DFT results

Calculations on N on O's site next to interstitial H in rutile GeO2 in P42/mnm (charge 0, atom: Ge with 5 O at 1.87 to 1.95 Å and 1 N at 1.92 Å, 1.9 Å from the defect) with r2SCAN yield a net Bader charge on Ge in the ground state of 2.52 e and a Bader charge difference Δq of Ge (defective minus pristine crystal) of -0.06 e.